Task: estimate the optB88-vdW result for WP2 (C2/m).
Answer: density of states within about 0.2 eV of the Fermi energy 0.306 states/eV per atom

Q: What does PBEsol give for a (11-20) slab of TlSmS2 (R-3m) (6.1 Å film)?
A: The density of states within about 0.2 eV of the Fermi energy is 2.329 states/eV per atom, the spin polarisation near the Fermi level is 91.12 % and the highest spin magnetic moment among all atomic sites is 5.436 μ_B.

Task: estimate the r²SCAN+rVV10 result for the (100) surface of Ni3Al2 (Fdd2) (6.3 Å film).
Answer: density of states within about 0.2 eV of the Fermi energy 0.634 states/eV per atom

Q: What does rVV10 give for a sheet of V3Te2 (I4/mmm) (2 layers)?
A: The density of states within about 0.2 eV of the Fermi energy is 0.777 states/eV per atom.